DFT results

## water interstitial (H2O or 2 OH) in amorphous In-Ga-Zn oxide of atomic ratio In:Ga:Zn = 5:1:6
HISS results
remark: a learned potential made the glass; not checked against measurements, and a related check on crystals missed
standard deviation over sites beside voids of the energy as two hydroxyls less that as the whole molecule: 0.44 eV

## (0001) face of SiC (4H polytype) bearing one OH per uppermost Si atom, intact adsorbed HfI4, areal coverage of 1.02 per square nanometer
r2SCAN on r2SCAN+rVV10 geometries results
remark: an idealized termination
shift of the vacuum level by the adsorbate (relative to the adsorbate-free surface): 1.85 eV

## adsorbed atomic H on Si-terminated CoSi₂(111) precovered with CO at 3.6 × 10¹⁴ cm⁻², surface cell area 1.12 nm²
RPBE//rev-vdW-DF2 results
remark: the same calculation in rev-vdW-DF2 missed its lab check on clean surfaces
formation energy (against H2(g)): -0.04 eV
change in adsorption energy from the clean surface (positive if weaker): 0.23 eV

## interstitial C at the coincidence interface of Pnma NiSi(010) with Ta-terminated WC-type TaN(0001), 1 solute per 1.42 nm², 5:19 surface unit cell match, twist angle 7.4°, TaN strain 3.5% and -3%
DFT (PBEsol) results
remark: the same calculation in r2SCAN missed its lab check; an idealized interface, with no sites tried inside the TaN; the conductor would break within itself first
Rice-Wang change in the work of separation per solute atom (negative if embrittling) (solute on the TaN fracture surface): -0.59 eV

## uncovered Ru(0001) vs. AlN(0001) with fractional coverages of 0.75 for NH₂ and 0.25 for NH₃ on the outermost Al sites, initial uptake of RuO4 with no inhibitor, partial pressure of the precursor: 10 Pa
transition-state theory on rev-vdW-DF2//r2SCAN+rVV10 (no better than guessing on published processes) results
remark: this method missed its lab check on sticking probabilities; first steps on ideal surfaces, not a film's selectivity; the limits are for a further step that takes 1 s or no time; this approach missed its lab check on selectivity; uptake on Ru(0001) may be too high
lower limit of log10 of the uptake rate on Ru(0001) over that on AlN (150 °C): 23.4
lower limit of log10 of the uptake rate on Ru(0001) over that on AlN (250 °C): 19.5
lower limit of log10 of the uptake rate on Ru(0001) over that on AlN (350 °C): 16.9
upper limit of log10 of the uptake rate on Ru(0001) over that on AlN (150 °C): 30.2
upper limit of log10 of the uptake rate on Ru(0001) over that on AlN (250 °C): 27.7
upper limit of log10 of the uptake rate on Ru(0001) over that on AlN (350 °C): 26.0

## oxygen vacancy near the a-HfO₂/a-SiO₂ interface, 5.5 Å into the amorphous HfO2 from interface 1, total charge +2, reaction: H in the O vacancy + H on a nearby anion → the vacancy + H2
HISS results
remark: one path at one site in one model; not checked against measurements
forward barrier: 1.17 eV

## rutile TiO2, (100) film at +1% biaxial strain, space group C2/m
r2SCAN+rVV10 results
remark: not checked against measurements; its symmetry isn't settled
share of O in the valence band edge: 0.97
share of Ti in the conduction band edge: 0.96

## underdense amorphous InGaZnO₄ of density 4.75 g/cm³, Ga atom (neighbours O at 1.80, 1.83, 1.89 and 1.91 Å; nearest metal Zn at 3.04 Å; 2.96 Å from the defect) at interstitial H (charge 0; as H on metal; nearest metals In at 1.8 Å, Ga at 3.0 Å, Ga at 3.6 Å, Zn at 3.6 Å and Zn at 4.3 Å)
LAK on r2SCAN geometries results
remark: a learned potential made the glass; the structure isn't a minimum in HSE06; this form is never the stable one in HSE06
net s spin on the atom (in its PAW sphere): -0.003 electrons
net p spin on the atom (in its PAW sphere): -0.003 electrons
net d spin on the atom (in its PAW sphere): 0.001 electrons

## the reaction NH3* + O* → NH2* + OH* on Ru(0001) precovered with 5.9 O per nm², 1.02 nm² cell
rev-vdW-DF2 results
remark: not checked against measurements
reaction energy (each species adsorbed separately): 0.86 eV

## Ga + Tc system (two neutral atoms in free space), pair energy minus the sum of the isolated-atom energies, lowest state found
scalar-relativistic LDA results
remark: not checked against measurements
interaction energy (1.3 Å apart): 34.77 eV
interaction energy (1.4 Å apart): 21.40 eV
interaction energy (1.5 Å apart): 12.64 eV
interaction energy (1.6 Å apart): 6.630 eV
interaction energy (1.8 Å apart): 0.331 eV
interaction energy (2 Å apart): -2.217 eV

## CaAu₂Ge₂ (I4/mmm), after r2SCAN structural relaxation
HSE06 + Boltzmann transport with a constant mean free path results
remark: not checked against measurements
transverse orbital magnetoresistance Δρ/ρ (averaged over three axes, with field times mean free path at 100 T nm): 0.83 %
transverse orbital magnetoresistance Δρ/ρ (averaged over three axes, with field times mean free path at 1000 T nm): 24 %
longitudinal orbital magnetoresistance Δρ/ρ (averaged over three axes, with field times mean free path at 100 T nm): 0.25 %
longitudinal orbital magnetoresistance Δρ/ρ (averaged over three axes, with field times mean free path at 1000 T nm): 8.3 %

## electron-induced heterolytic dissociation Mo(CO)₃(NH₃) → Mo(CO)₃⁻ + NH₃⁺ in the gas phase
ωB97M-V//ωB97X-D3(BJ) results
remark: not checked against measurements
thermochemical threshold energy at 0 K: 10.29 eV